Q: What does RPA@PBEsol give for NbAlCo<sub>4</sub> (space group F-43m, #216) (1 + 1 superlattice) (remark: doubtful: it includes the strain energy of another functional's geometry)?
A: The E<sub>form</sub> is -0.14 eV per atom.

Task: estimate the DFT-PBEsol result for KRbTiCl<sub>5</sub> (space group Pmm2, #25) (2 + 2 superlattice).
Answer: E<sub>form</sub> -1.87 eV per atom

Task: estimate the DFT-r2SCAN result for KAlSb (space group C2/m, #12).
Answer: E<sub>form</sub> -0.43 eV per atom

Q: What does DFT (LDA) give for BaMgPH (space group P3m1, #156) (remark: doubtful: it includes the strain energy of another functional's geometry)?
A: The E<sub>form</sub> is -0.96 eV per atom.